First-principles data

formula; space group; functional; result
Cs4RbBr5; I4/mmm; r2SCAN+rVV10; "electron DOS effective mass 0.38 m0; Nc at room temperature 5.9e+18 cm⁻³; energy separation to the next conduction band 0.37 eV; mh 4.1 m0; density-of-states mass md* for holes 14 m0; NV (300 K) 1.4e+21 cm⁻³"
Mg3Ga7; C2/m; r²SCAN; volume per atom 18.0 Å3/atom